First-principles data

* Pd4TlAs2 (#166): r2SCAN mean atomic volume 19 Å^3/atom